Calculations on the (010) face of monoclinic As1 Cd1 P1 Si1 [#9] (12.2 Å thick layer) with hybrid DFT (HSE06) yield a calculated lowest direct bandgap of 1.706 eV.
With DFT (r2SCAN), we obtain for the (100) face of tetragonal Cu1 Rh3 [#139] (3.7 Å thick layer) a density of states within about 0.2 eV of the Fermi energy of 1.717 states/eV per atom.
Calculations on the (101) face of tetragonal Al3 Co2 Cu1 [#123] (10.8 Å thick layer) with HSE12s (remark: doubtful: the cells may be in different spin or electronic states, so their differences needn't come from the stated change) yield a density of states within about 0.2 eV of the Fermi energy of 0.244 states/eV per atom.
With DFT (PBEsol), we obtain for a neutral vacancy on the F sublattice (V<sub>F</sub>) (site 5 of 6) in a sheet of Ca1 F12 Sb2 (30-atom simulation cell, with respect to the elemental phases) a formation energy of 3.55 eV.
With optB88-vdW, we obtain for the (11-20) face of trigonal Ba1 Ga2 Pt2 Sr1 [#164] (8.7 Å thick layer) (remark: doubtful: it includes the strain energy of another functional's geometry) a surface energy σ of 0.87 J m-2.
Calculations on a neutral As interstitial (As<sub>i</sub>) in rhombohedral Al7 As6 N1 [#146] (42-atom host supercell) with TASK yield a net μ<sub>spin</sub> per cell of 1 Bohr magnetons and a largest atomic spin magnetic moment of 0.158 Bohr magnetons.
With DFT (PBEsol), we obtain for a Ni-for-Pt substitution (Ni<sub>Pt</sub>) in trigonal Al1 Cu1 Pt1 [#164] (on 1 of 12 sublattice sites) a ΔE<sub>sub</sub> of 0.70 eV.
Calculations on LaCdGa3 [F222] with BEEF-vdW yield a density of states within about 0.4 eV of the Fermi energy of 0.437 states/eV per atom.
With PET-OMat-S (machine-learned potential), we obtain for the (001) surface of Y2Zr2N3 [C2/m] (11.1 Å film) a surface energy σ of 1.25 J m-2.
With DFT-LDA, we obtain for a (111)-cut slab of Pr1 Sn3 (~8 Å thick, outermost Sn replaced by Pb) a total magnetic moment per atom of 0.58 Bohr magnetons per atom.
Calculations on La3Ni3Au3Sn5Sb [P1] (close pair) with PET-OMat-S (machine-learned potential) yield a pairwise interaction energy ΔE<sub>int</sub> (positive = repulsive) of 0.012 eV.
With HSE06+D3, we obtain for a 2D sheet of trigonal Hf1 Se6 Sn2 [#162] (thickness 1 layer) a calculated band gap E<sub>g</sub> of 1.17 eV.
Calculations on tetragonal Ba1 Ca4 P2 Sb2 Sr1 [#107] with DFT (r2SCAN) yield a B<sub>0</sub> of 28 GPa.
With vdW-DF3-opt2, we obtain for a neutral Cu antisite on the La site (Cu<sub>La</sub>) in tetragonal Cu2 Ge1 La1 Si1 [#107] (25-atom host supercell) a density of states within about 0.4 eV of the Fermi energy of 0.331 states/eV per atom.
With optB88-vdW, we obtain for a Ge-for-Ga substitution (Ge<sub>Ga</sub>) in monoclinic Ag1 Ga1 S1 Te1 [#9] (on 1 of 8 sublattice sites) (remark: doubtful: it includes the strain energy of another functional's geometry) a ΔE<sub>sub</sub> of 1.41 eV.
With DFT (r2SCAN), we obtain for a neutral La antisite on the Sr site (La<sub>Sr</sub>) (site 2 of 2) in monoclinic La1 Na1 S4 Sr2 [#10] (32-atom host supercell) a calculated max. energy gap near E<sub>F</sub> of 2.256 eV and a calculated electronic gap between occupied and empty levels of 0.000 eV.
Calculations on a P-for-S substitution (P<sub>S</sub>) in hexagonal titanium monosulphide [#194] (on 1 of 18 sublattice sites) with LAK yield a density of states within about 0.4 eV of the Fermi energy of 0.614 states/eV per atom.
With hybrid DFT (HSE06), we obtain for the (010) face of monoclinic As1 Ga3 In1 N3 [#8] (8.7 Å thick layer) an E<sub>vac</sub> − E<sub>CBM</sub> of 4.26 eV.
Calculations on a neutral vacancy on the Zn sublattice (V<sub>Zn</sub>) (site 2 of 3) in monoclinic Mg1 S3 Te1 Zn3 [#6] (32-atom host supercell) with hybrid DFT (HSE06) (remark: doubtful: the moment doesn't fit the electron count, so bands are partly filled on this k-mesh) yield a calculated max. energy gap near E<sub>F</sub> of 2.182 eV, a calculated electronic gap between occupied and empty levels of 0.000 eV, a net μ<sub>spin</sub> per cell of 1 Bohr magnetons and a largest atomic spin magnetic moment of 0.271 Bohr magnetons.
Calculations on a (101)-cut slab of Ga10 La2 Pd1 (thickness ≈ 13 Å, indices referred to the ordered cell, In substituted for the outermost Ga) with DFT (r2SCAN) yield an E<sub>vac</sub> − E<sub>F</sub> of 4.00 eV.
With r²SCAN+D4, we obtain for the (010) face of orthorhombic As1 Ga3 In2 Sb4 [#44] (8.8 Å thick layer) (remark: doubtful: it includes the strain energy of another functional's geometry) a surface energy σ of 0.61 J m-2.
With HSEsol, we obtain for a (11-20) film of HgZnS2 (about 8 Å thick (on the ordered crystal's own axes), with Te for the outermost S) a calculated lowest direct bandgap of 2.313 eV.
With sX-LDA, we obtain for the (10-10) face of hexagonal cesium magnesium triiodide [#194] (7.0 Å thick layer) a calculated band gap E<sub>g</sub> of 4.04 eV. Measurements on bulk CsMgI3 (CsNiCl3 type, P63/mmc) find a band gap of 4.8 eV (approximate value).
Calculations on the (101) face of tetragonal Al1 Mg4 Sn1 [#123] (3.9 Å thick layer) with DFT (r2SCAN) yield a surface energy σ of 0.60 J m-2.
With DFT (PBEsol), we obtain for the (001) face of monoclinic Al8 Co1 Cu2 [#12] (5.0 Å thick layer) a calculated band gap E<sub>g</sub> of 0.00 eV.
Calculations on Ti3Fe2Al [P4/mmm] with DFT (PBEsol) yield a cell volume per atom of 13.6 Å3/atom.
Calculations on a K-for-Ba substitution (K<sub>Ba</sub>) (14-fold site) in hexagonal Ba5 Bi3 [#193] (on 1 of 20 sublattice sites) with hybrid DFT (HSE06) (remark: doubtful: it includes the strain energy of another functional's geometry) yield a ΔE<sub>sub</sub> of 0.54 eV.
Calculations on neutral Li in an interstitial position (Li<sub>i</sub>) in rhombohedral O12 U1 Y6 [#148] (38-atom host supercell) with LDA+U yield a net μ<sub>spin</sub> per cell of 1 Bohr magnetons and a largest atomic spin magnetic moment of 0.446 Bohr magnetons.
Calculations on orthorhombic Ca1 Co2 Ga3 [#63] with DFT (PBEsol) yield a density of states within about 0.4 eV of the Fermi energy of 0.685 states/eV per atom.
With DFT (PBEsol), we obtain for MoRu2 [C2/m] a density of states within about 0.2 eV of the Fermi energy of 0.830 states/eV per atom.
Calculations on the (100) face of tetragonal As1 Ga1 In2 P2 [#119] (4.1 Å thick layer) with DFT (PBEsol) yield a VBM depth below vacuum of 5.10 eV.
With DFT (r2SCAN), we obtain for a neutral vacancy on the H sublattice (V<sub>H</sub>) (site 1 of 3) in monoclinic H3 K1 O2 [#14] (24-atom host supercell) a net μ<sub>spin</sub> per cell of 1 Bohr magnetons and a largest atomic spin magnetic moment of 0.283 Bohr magnetons.